Calculated properties

Sr single atom on free-standing 1L 1T-PtSe2 with one V_Pt was studied in rev-vdW-DF2 on r2SCAN+rVV10 geometries (remark: not checked against measurements; the atom pulls one of the sheet's from its place; a trap on the path costs more to leave; from below, a trap on the path costs more to leave; leaving the opening costs more), where its penetration barrier from above, relative to the landing site equals 0.91 eV and its energy barrier for penetration through the sheet from below, measured from the landing site equals 0.79 eV.
one Cs atom on a free-standing 1H-WS2 sheet with an O impurity on one S site of the upper surface was studied in RPBE on r2SCAN+rVV10 geometries (remark: not checked against measurements), where its penetration barrier from above, relative to the landing site equals 14.87 eV and its energy barrier for penetration through the sheet from below, measured from the landing site equals 14.52 eV.
one Sn atom on a free-standing 1H-MoSe2 sheet with an O impurity on one Se site of the upper surface was studied in rev-vdW-DF2 on r2SCAN+rVV10 geometries (remark: not checked against measurements; assumes that the spin changes freely), where its penetration barrier from above, relative to the landing site equals 4.41 eV and its energy barrier for penetration through the sheet from below, measured from the landing site equals 4.01 eV.
an isolated F atom on unsupported monolayer WSe2 (1H phase) with one upper-surface Se vacancy was studied in HSE06-D3(BJ) on r2SCAN+rVV10 geometries (remark: r2SCAN+rVV10 missed the one such barrier measured; bonds of the sheet break open; the atom probably desorbs more easily than it passes; partly strain, at r2SCAN+rVV10's lattice constant), where its barrier to pass through the sheet from where it lands, from above equals 5.28 eV and its penetration barrier from the landing site, approaching from below equals 2.59 eV.
Within RPBE on r2SCAN+rVV10 geometries, one Bi atom on a free-standing 1H-WS2 sheet with an O impurity on one S site of the upper surface (remark: not checked against measurements; assumes that the spin changes freely) is found to have a penetration barrier from above, relative to the landing site of 9.20 eV and an energy barrier for penetration through the sheet from below, measured from the landing site of 9.23 eV.
Within r2SCAN+rVV10, one Zr atom on free-standing monolayer 1H-MoSe2 with one Mo vacancy (remark: not checked against measurements; a trap on the path costs more to leave; leaving the opening costs more) is found to have a permeation barrier across the sheet, referenced to the landing site of 0.07 eV.
Within HSE06-D3(BJ) on r2SCAN+rVV10 geometries, one O atom on free-standing pristine monolayer 1H-WSe2 (remark: r2SCAN+rVV10 missed the one such barrier measured; a lower site may be missing; a trap on the path costs more to leave; the highest hop lies on one face, not in the crossing; partly strain, at r2SCAN+rVV10's lattice constant) is found to have an activation energy for crossing the sheet from the site where it lands of 1.76 eV.
one niobium atom on free-standing monolayer 1H-MoTe2 with one molybdenum vacancy was studied in rev-vdW-DF2 on r2SCAN+rVV10 geometries (remark: not checked against measurements; a trap on the path costs more to leave; leaving the opening costs more), where its permeation barrier across the sheet, referenced to the landing site equals 0.35 eV.